At the DFT-PBEsol level, Fe substituting for Mo in TaMo2 (I4/mmm) (1 in 18) shows a density of states within about 0.4 eV of the Fermi level of 0.550 states/eV per atom, a spin polarisation near the Fermi level of 9.80 %, a net spin moment of the cell of 0.713 μB and a largest spin moment on one atom of 0.991 μB. According to OFR2, a neutral Zr vacancy in Hf3Zr3CoSb2 (P-62m) (27-atom cell) has a density of states within about 0.4 eV of the Fermi level of 0.919 states/eV per atom. According to r2SCAN+D3(BJ), RhSb$_{3}$Se$_{4}$S$_{4}$ (No. 12) has a density of states within about 0.4 eV of the Fermi level of 0.378 states/eV per atom and an energy of mixing from RhSb3S8 and RhSb3Se8 in the R-3m structure of 4.598 meV/atom. According to DFT-PBEsol, W substituting for Hf (site 1 of 3) in Hf3VN4 (R-3m) (5.56% W) has a density of states within about 0.4 eV of the Fermi level of 0.447 states/eV per atom. According to DFT-HSE06, the Na$_{\mathrm{Ge}}$ defect in full-Heusler MnCo$_{2}$Ge (25% Na substitution) has a density of states within about 0.4 eV of the Fermi level of 0.388 states/eV per atom, a spin polarisation near the Fermi level of -37.27 %, a net spin moment of the cell of 30.23 μB and a largest spin moment on one atom of 4.050 μB. At the DFT-HSE06 level, the Lu$_{\mathrm{Pd}}$ defect in TaPd (No. 129) (on 1 of 16 sublattice sites) shows a density of states within about 0.4 eV of the Fermi level of 0.510 states/eV per atom. According to DFT (LDA), CrIn$_{2}$Se$_{4}$ (No. 74) has a density of states within about 0.4 eV of the Fermi level of 0.321 states/eV per atom, a spin polarisation near the Fermi level of 23.01 % and a largest spin moment on one atom of 3.672 μB. According to N12-SX, NiPtAl4 (P4/mmm) has a density of states within about 0.4 eV of the Fermi level of 0.340 states/eV per atom. At the DFT-PBEsol level, Ca substituting for Sr in Sr2Al3Sn (R-3m) (1 in 8) shows a density of states within about 0.4 eV of the Fermi level of 0.424 states/eV per atom. According to DFT-PBEsol, Ta$_{12}$MoW$_{5}$ (No. 8) (middle pair) has a density of states within about 0.4 eV of the Fermi level of 0.909 states/eV per atom and an interaction energy of the pair (negative for attraction) of -0.004 eV. At the DFT-PBEsol level, the S$_{\mathrm{O}}$ defect (next to 4 Y) in Y$_{6}$TaO$_{12}$ (No. 148) (8.33% S substitution) shows a density of states within about 0.4 eV of the Fermi level of 0.171 states/eV per atom. At the DFT-r2SCAN level, a neutral Co vacancy (site 3 of 3) in Co5Ge (Cmmm) (36-atom cell) shows a density of states within about 0.4 eV of the Fermi level of 0.720 states/eV per atom, a spin polarisation near the Fermi level of -54.88 %, a net spin moment of the cell of 49.56 μB and a largest spin moment on one atom of 1.862 μB. According to DFT-HSE06, the neutral Vac$_{\mathrm{Ga}}$ defect (5-fold site) in Ca$_{2}$Rh$_{4}$InGa$_{3}$ (No. 115) (supercell of 30 atoms) has a density of states within about 0.4 eV of the Fermi level of 0.341 states/eV per atom. At the DFT-PBEsol level, the Ti$_{\mathrm{V}}$ defect (site 2 of 3) in V$_{2}$Se$_{3}$ (No. 8) (on 1 of 12 sublattice sites) shows a density of states within about 0.4 eV of the Fermi level of 0.709 states/eV per atom, a net spin moment of the cell of 0.000 μB and a largest spin moment on one atom of 0.000 μB. At the DFT-PBEsol level, a neutral B vacancy in Ca3Pt6PdB2 (C2/m) (36-atom cell) shows a density of states within about 0.4 eV of the Fermi level of 0.364 states/eV per atom. At the HISS level, Ta substituting for Sc in CrB-type ScSi (Cmcm) (1 in 14) shows a density of states within about 0.4 eV of the Fermi level of 0.359 states/eV per atom.